DFT results

SCAN predicts that tetragonal Ti-Mo-Au compound TiMoAu (space group P4/nmm) (on the lattice of TiNbAu) has a calculated band gap of 0.00 eV.